HSE06 with spin–orbit coupling run on La3Ga4Cl [I4/mcm] finished: intrinsic electrical conductivity divided by the relaxation time at 300 K = 160 ×10¹⁸ per Ω m s, intrinsic electrical conductivity divided by the relaxation time at 600 K = 160 ×10¹⁸ per Ω m s, intrinsic electrical conductivity divided by the relaxation time at 900 K = 150 ×10¹⁸ per Ω m s
r²SCAN with spin–orbit coupling run on α-mercuric iodide [P42/nmc] finished: σ_aa/τ at zero doping and T = 600 K = 2.5e-05 ×10¹⁸ per Ω m s, σ_aa/τ at zero doping and T = 900 K = 0.0025 ×10¹⁸ per Ω m s, intrinsic electrical conductivity in the c direction divided by the relaxation time at 600 K = 1.9e-05 ×10¹⁸ per Ω m s, intrinsic electrical conductivity in the c direction divided by the relaxation time at 900 K = 0.0019 ×10¹⁸ per Ω m s
r²SCAN with spin–orbit coupling run on AgInF4 [P21/c] (remark: The undoped crystal's own electrons and holes change the coefficient by 10 μV/K or more up to 10¹⁸ per cm³ at 900 K, and the second set's often at heavier doping and lower temperature too. Those values hang on the gap, and on giving electrons and holes the same relaxation time. r2SCAN usually makes a gap too narrow. HSE06 gives these bands a gap of 2.61 eV; The holes are so heavy that they may hop rather than move in bands, which the calculation assumes) finished: intrinsic electrical conductivity divided by the relaxation time at 900 K = 0.010 ×10¹⁸ per Ω m s
HSE06 with spin–orbit coupling run on Bi2TeS2 [R3m] finished: intrinsic electrical conductivity divided by the relaxation time at 300 K = 0.0026 ×10¹⁸ per Ω m s, intrinsic electrical conductivity divided by the relaxation time at 600 K = 0.15 ×10¹⁸ per Ω m s, intrinsic electrical conductivity divided by the relaxation time at 900 K = 0.75 ×10¹⁸ per Ω m s
r²SCAN with spin–orbit coupling run on La3SnO6 [Cmc21] (remark: The undoped crystal's own electrons and holes change the coefficient by 10 μV/K or more up to 10²⁰ per cm³ at 300 K, up to 10²⁰ at 600 K and up to 10²¹ at 900 K, and the second set's often at heavier doping and lower temperature too. Those values, of which some even have their sign reversed, hang on the gap, and on giving electrons and holes the same relaxation time. r2SCAN can close a real gap. HSE06 gives these bands no gap) finished: intrinsic electrical conductivity in the c direction divided by the relaxation time at 300 K = 88 ×10¹⁸ per Ω m s, intrinsic electrical conductivity in the c direction divided by the relaxation time at 600 K = 98 ×10¹⁸ per Ω m s, intrinsic electrical conductivity in the c direction divided by the relaxation time at 900 K = 100 ×10¹⁸ per Ω m s
HSE06 with spin–orbit coupling run on In5Bi3S12 [C2/m] finished: intrinsic conductivity per unit relaxation time (σ/τ) along the best-conducting principal axis at T = 900 K = 0.00012 ×10¹⁸ per Ω m s, undoped electrical conductivity normalised by relaxation time τ (second principal axis, 900 K) = 2.3e-05 ×10¹⁸ per Ω m s, lowest principal conductivity over scattering time at 900 K without doping = 8.1e-06 ×10¹⁸ per Ω m s
r²SCAN with spin–orbit coupling run on CaRh2O4 [Pnma] (remark: The undoped crystal's own electrons and holes change the coefficient by 10 μV/K or more up to 10¹⁹ per cm³ at 900 K, and the second set's often at heavier doping and lower temperature too. Those values, of which some even have their sign reversed, hang on the gap, and on giving electrons and holes the same relaxation time. r2SCAN usually makes a gap too narrow. HSE06 gives these bands a gap of 2.76 eV; The holes are so heavy that they may hop rather than move in bands, which the calculation assumes) finished: intrinsic electrical conductivity divided by the relaxation time at 900 K = 0.0060 ×10¹⁸ per Ω m s
HSE06 with spin–orbit coupling run on La2Ti2O5Se2 [C2/m] finished: intrinsic electrical conductivity divided by the relaxation time at 900 K = 0.00063 ×10¹⁸ per Ω m s
r²SCAN with spin–orbit coupling run on Al4Zr2C5 [R-3m] (remark: The undoped crystal's own electrons and holes change the coefficient by 10 μV/K or more up to 10²¹ per cm³ at 300 K, up to 10²¹ at 600 K and up to 10²¹ at 900 K, and the second set's often at heavier doping and lower temperature too. Those values, of which some even have their sign reversed, hang on the overlap, and on giving electrons and holes the same relaxation time. r2SCAN can close a real gap. HSE06 gives these bands no gap) finished: σ_aa/τ at zero doping and T = 300 K = 150 ×10¹⁸ per Ω m s, σ_aa/τ at zero doping and T = 600 K = 160 ×10¹⁸ per Ω m s, σ_aa/τ at zero doping and T = 900 K = 160 ×10¹⁸ per Ω m s, intrinsic electrical conductivity in the c direction divided by the relaxation time at 300 K = 24 ×10¹⁸ per Ω m s, intrinsic electrical conductivity in the c direction divided by the relaxation time at 600 K = 24 ×10¹⁸ per Ω m s, intrinsic electrical conductivity in the c direction divided by the relaxation time at 900 K = 23 ×10¹⁸ per Ω m s
r²SCAN with spin–orbit coupling run on ordered Hg0.5Zn0.5Te [Pmn21] (remark: The undoped crystal's own electrons and holes change the coefficient by 10 μV/K or more up to 10¹⁸ per cm³ at 600 K and up to 10¹⁹ at 900 K, and the second set's often at heavier doping and lower temperature too. Those values, of which some even have their sign reversed, hang on the gap, and on giving electrons and holes the same relaxation time. r2SCAN usually makes a gap too narrow. HSE06 gives these bands a gap of 0.72 eV) finished: intrinsic electrical conductivity in the c direction divided by the relaxation time at 300 K = 0.00098 ×10¹⁸ per Ω m s, intrinsic electrical conductivity in the c direction divided by the relaxation time at 600 K = 0.075 ×10¹⁸ per Ω m s, intrinsic electrical conductivity in the c direction divided by the relaxation time at 900 K = 0.39 ×10¹⁸ per Ω m s
r²SCAN with spin–orbit coupling run on SnLa2S5 [Pbam] (remark: The undoped crystal's own electrons and holes change the coefficient by 10 μV/K or more up to 10¹⁸ per cm³ at 300 K, up to 10¹⁹ at 600 K and up to 10²⁰ at 900 K, and the second set's often at heavier doping and lower temperature too. Those values, of which some even have their sign reversed, hang on the gap, and on giving electrons and holes the same relaxation time. r2SCAN usually makes a gap too narrow. HSE06 gives these bands a gap of 0.60 eV) finished: σ_aa/τ at zero doping and T = 300 K = 0.030 ×10¹⁸ per Ω m s, σ_aa/τ at zero doping and T = 600 K = 0.51 ×10¹⁸ per Ω m s, σ_aa/τ at zero doping and T = 900 K = 1.5 ×10¹⁸ per Ω m s, σ_bb/τ at zero doping and T = 300 K = 0.022 ×10¹⁸ per Ω m s, σ_bb/τ at zero doping and T = 600 K = 0.43 ×10¹⁸ per Ω m s, σ_bb/τ at zero doping and T = 900 K = 1.4 ×10¹⁸ per Ω m s
HSE06 with spin–orbit coupling run on hexagonal tungsten trioxide [P6/mmm] finished: intrinsic electrical conductivity divided by the relaxation time at 900 K = 0.00068 ×10¹⁸ per Ω m s
r²SCAN with spin–orbit coupling run on Bi2Te3 [Fmm2] (remark: The undoped crystal's own electrons and holes change the coefficient by 10 μV/K or more up to 10¹⁹ per cm³ at 300 K, up to 10²⁰ at 600 K and up to 10²⁰ at 900 K, and the second set's often at heavier doping and lower temperature too. Those values, of which some even have their sign reversed, hang on the gap, and on giving electrons and holes the same relaxation time. r2SCAN usually makes a gap too narrow. HSE06 gives these bands a gap of 0.18 eV) finished: intrinsic electrical conductivity divided by the relaxation time at 300 K = 0.19 ×10¹⁸ per Ω m s, intrinsic electrical conductivity divided by the relaxation time at 600 K = 1.9 ×10¹⁸ per Ω m s, intrinsic electrical conductivity divided by the relaxation time at 900 K = 4.8 ×10¹⁸ per Ω m s
HSE06 with spin–orbit coupling run on AgYSrTe2S [Cmcm] finished: intrinsic electrical conductivity divided by the relaxation time at 900 K = 0.00090 ×10¹⁸ per Ω m s
r²SCAN with spin–orbit coupling run on ordered ZnTe0.5Se0.5 [P3m1] (remark: The undoped crystal's own electrons and holes change the coefficient by 10 μV/K or more up to 10¹⁸ per cm³ at 900 K, and the second set's often at heavier doping and lower temperature too. Those values hang on the gap, and on giving electrons and holes the same relaxation time. r2SCAN usually makes a gap too narrow. HSE06 gives these bands a gap of 1.21 eV) finished: σ_aa/τ at zero doping and T = 600 K = 0.0015 ×10¹⁸ per Ω m s, σ_aa/τ at zero doping and T = 900 K = 0.034 ×10¹⁸ per Ω m s, intrinsic electrical conductivity in the c direction divided by the relaxation time at 600 K = 0.0011 ×10¹⁸ per Ω m s, intrinsic electrical conductivity in the c direction divided by the relaxation time at 900 K = 0.025 ×10¹⁸ per Ω m s
HSE06 with spin–orbit coupling run on NiW2B2 [Immm] finished: intrinsic electrical conductivity in the c direction divided by the relaxation time at 300 K = 30 ×10¹⁸ per Ω m s, intrinsic electrical conductivity in the c direction divided by the relaxation time at 600 K = 42 ×10¹⁸ per Ω m s, intrinsic electrical conductivity in the c direction divided by the relaxation time at 900 K = 58 ×10¹⁸ per Ω m s